First-principles data

We ran HSE06 on a missing oxygen atom in hexagonal La₂O₃ (global-minimum configuration found for each charge state) (remark: the supercell may bias an open shell's anisotropy; not checked against measurements) and found that its transition level above the valence band top at a hydrostatic volume change of -1.5% (+1/0) is 4.176 eV, its transition level above the valence band top at a hydrostatic volume change of +1.5% (+1/0) is 4.121 eV, its transition level above the valence band top at -2% biaxial strain in the (001) plane (+1/0) is 4.087 eV, its transition level above the valence band top at +2% biaxial strain in the (001) plane (+1/0) is 4.097 eV, its transition level above the valence band top at -1% strain under uniaxial stress along [100] (+1/0) is 4.113 eV and its transition level above the valence band top at +1% strain under uniaxial stress along [100] (+1/0) is 4.133 eV.

We ran HSE06 on germanium incorporated on the hafnium sublattice in ordered Hf₀.₅Zr₀.₅O₂ [Pc, #7] (atomically ordered alloy, global-minimum geometry for each charge state q) (remark: the supercell may bias an open shell's anisotropy; not checked against measurements) and found that its transition level above the valence band top at a hydrostatic volume change of -1.5% (+1/0) is 0.642 eV, its transition level above the valence band top at a hydrostatic volume change of +1.5% (+1/0) is 0.695 eV, its transition level above the valence band top at -2% biaxial strain in the (001) plane (+1/0) is 0.659 eV, its transition level above the valence band top at +2% biaxial strain in the (001) plane (+1/0) is 0.651 eV, its transition level above the valence band top at -1% strain under uniaxial stress along [100] (+1/0) is 0.679 eV and its transition level above the valence band top at +1% strain under uniaxial stress along [100] (+1/0) is 0.656 eV.

We ran HSE06 on carbon incorporated on the oxygen sublattice in ferroelectric orthorhombic HfO₂ (global-minimum configuration found for each charge state) (remark: the supercell may bias an open shell's anisotropy; not checked against measurements) and found that its transition level above the valence band top at a hydrostatic volume change of -1.5% (-1/-2) is 3.163 eV, its transition level above the valence band top at -1% strain under uniaxial stress along [100] (-1/-2) is 3.048 eV and its transition level above the valence band top at +1% strain under uniaxial stress along [100] (-1/-2) is 3.144 eV.

We ran HSE06 on W on Al's site in wurtzite AlN [P63mc] (in its lowest form at each charge) (remark: not checked against measurements) and found that its transition level above the valence band top at a hydrostatic volume change of -1.5% (+3/+2) is 1.589 eV, its transition level above the valence band top at a hydrostatic volume change of +1.5% (+3/+2) is 1.651 eV, its transition level above the valence band top at -2% biaxial strain in the (001) plane (+3/+2) is 1.765 eV, its transition level above the valence band top at +2% biaxial strain in the (001) plane (+3/+2) is 1.481 eV, its transition level above the valence band top at -1% strain under uniaxial stress along [100] in the most favourable orientation (+3/+2) is 1.639 eV and its transition level above the valence band top at +1% strain under uniaxial stress along [100] in the most favourable orientation (+3/+2) is 1.578 eV.

When interstitial Pt in alpha-Al2O3 [R-3c] (in its lowest form at each charge) is calculated with HSE06 (remark: the supercell may bias an open shell's anisotropy; not checked against measurements), the transition level above the valence band top at a hydrostatic volume change of -1.5% (+2/+1) is 3.830 eV, the transition level above the valence band top at a hydrostatic volume change of +1.5% (+2/+1) is 3.811 eV, the transition level above the valence band top at -2% biaxial strain in the (001) plane (+2/+1) is 3.863 eV, the transition level above the valence band top at +2% biaxial strain in the (001) plane (+2/+1) is 3.531 eV, the transition level above the valence band top at -1% strain under uniaxial stress along [100] in the most favourable orientation (+2/+1) is 3.856 eV and the transition level above the valence band top at +1% strain under uniaxial stress along [100] in the most favourable orientation (+2/+1) is 3.817 eV.

When platinum incorporated on the gallium sublattice in beta-Ga₂O₃ [C2/m, #12] (global-minimum configuration found for each charge state) is calculated with HSE06 (remark: the supercell may bias an open shell's anisotropy; not checked against measurements), the transition level above the valence band top at a hydrostatic volume change of -1.5% (0/-1) is 4.138 eV, the transition level above the valence band top at a hydrostatic volume change of +1.5% (0/-1) is 4.030 eV, the transition level above the valence band top at -2% biaxial strain in the (001) plane (0/-1) is 4.165 eV, the transition level above the valence band top at +2% biaxial strain in the (001) plane (0/-1) is 3.856 eV, the transition level above the valence band top at -1% strain under uniaxial stress along [100] (0/-1) is 4.077 eV and the transition level above the valence band top at +1% strain under uniaxial stress along [100] (0/-1) is 4.087 eV.

When Fe on Si's site in diamond cubic Si [Fd-3m] (in its lowest form at each charge) is calculated with HSE06 (remark: the spin is unsure), the transition level above the valence band top at a hydrostatic volume change of -1.5% (+1/0) is 0.107 eV, the transition level above the valence band top at a hydrostatic volume change of +1.5% (+1/0) is 0.100 eV, the transition level above the valence band top at -2% biaxial strain in the (001) plane in the most favourable orientation (+1/0) is 0.126 eV, the transition level above the valence band top at -1% strain under uniaxial stress along [110] in the most favourable orientation (+1/0) is 0.005 eV and the transition level above the valence band top at +1% strain under uniaxial stress along [110] in the most favourable orientation (+1/0) is 0.093 eV.

We ran HSE06 on a boron self-interstitial in cubic BN (global-minimum configuration found for each charge state) (remark: not checked against measurements) and found that its transition level above the valence band top at a hydrostatic volume change of -1.5% (+3/+1) is 2.165 eV, its transition level above the valence band top at a hydrostatic volume change of +1.5% (+3/+1) is 2.058 eV, its transition level above the valence band top at -2% biaxial strain in the (001) plane in the most favourable orientation (+3/+1) is 1.875 eV, its transition level above the valence band top at +2% biaxial strain in the (001) plane in the most favourable orientation (+3/+1) is 1.694 eV, its transition level above the valence band top at -1% strain under uniaxial stress along [110] in the most favourable orientation (+3/+1) is 2.026 eV and its transition level above the valence band top at +1% strain under uniaxial stress along [110] in the most favourable orientation (+3/+1) is 1.996 eV.